* PrAg16Ga8Al7Se32 [P1]: HSEsol (remark: 4f levels left out) theoretical band gap 1.68 eV
* Y2CBr2 [R-3m]: rev-vdW-DF2 theoretical band gap 0.83 eV
* CaY4W2O12 [C2/m]: G0W0 with spin-orbit coupling theoretical band gap 3.31 eV
* Sr7Ag7CuHg(AsO4)8 [Cm]: r2SCANh theoretical band gap 1.44 eV
* NbMoO4 [P2/c]: r2SCAN theoretical band gap 0.93 eV
* Sr16Au2Zr3Ti11O48 [P1]: r2SCANh theoretical band gap 1.87 eV
* Na6Ag4Mg5Si5O20 [I-4]: HSE06 theoretical band gap 3.50 eV
* Ga3Al5O12 [Cm]: HSE06 theoretical band gap 5.40 eV
* LiBa24N8F23 [Cm]: r2SCANh theoretical band gap 0.68 eV
* Hg8Cd7PdO16 [P-1]: HSE06 theoretical band gap 1.36 eV
* ScHfO3F [P21/c]: HSE06 theoretical band gap 5.54 eV
* B3 beryllium sulfide: HSE06 theoretical band gap 4.09 eV [observed: band gap = 5.5 eV]
* VO2F (vanadium dioxyfluoride) [Pcca]: HSE06 theoretical band gap 2.73 eV
* TlIn5GaO9F3 [P1]: HSE06 theoretical band gap 2.40 eV
* HfZr2Ge [P42/n]: PBEsol theoretical band gap 0.00 eV
* Zn7Ge(SH)12F4 [C2]: HSE06 theoretical band gap 4.62 eV